Calculated properties

Formula, Symmetry, Method, Average Ti-site bond length (6 nearest neighbors) [Å]
TiPt₃S₄Se₄, P2/m, rVV10, 2.593
TiPdTe₂S₂, P2/m, DFT-r2SCAN, 2.669
TiPtSe₄, P2/m, r2SCAN+D3(BJ), 2.561
ordered TiS₁.₇₅Se₀.₂₅, Pm, PBE+D3(BJ), 2.426
RuPdTi₂Ge₄, Pm, DFT-PBEsol, 2.620
ordered Hf₀.₅Ti₀.₅N, C2/m, DFT-r2SCAN, 2.197
GeTi₃O₈, P2/m, DFT-PBEsol, 1.955
TiTa2NbN4, P2/m, DFT-PBEsol, 2.142
Ge₃TiO₈, P2/m, DFT-PBEsol, 1.946
Ti₄SSe₄Te₃, Pm, rVV10, 2.669
zinc metatitanate, C2/m, PBE+D3(BJ), 2.002
TiMoS₄, Pm, PBE+D3(BJ), 2.418
TiSnSe₄, P2/m, PBE+D3(BJ), 2.573
WTi2SiO8, Pm, DFT-r2SCAN, 1.959
Hf₂Ti₂S₇Se, Cm, DFT-r2SCAN, 2.463
lithium metatitanate, C2/c, DFT-PBE, 1.983
TiMo₃N₄, P2/m, DFT-r2SCAN, 2.139
GeTiO₄, P2₁/c, DFT-PBE, 1.973
Li3Ti2SbO6, C2/m, DFT-PBE, 2.104
TiMoS₅, Pm, DFT-PBE, 2.417
TiIrSe₄, P2/m, rVV10, 2.582
TiHf₂SiO₈, Pm, DFT-r2SCAN, 1.977
TiPtP₂Cl₂, P2/m, DFT-r2SCAN, 2.527
TiSnTe₄, P2/m, rev-vdW-DF2, 2.777